Compound & Space group & Functional & Energy of mixing from Sn2Si3 and Sn2Ge3 in the Imm2 structure [meV/atom] \\
\hline
ordered Sn0.4Si0.2Ge0.4 & Imm2, no. 44 & GFN1-xTB (tight binding) & -72.78 \\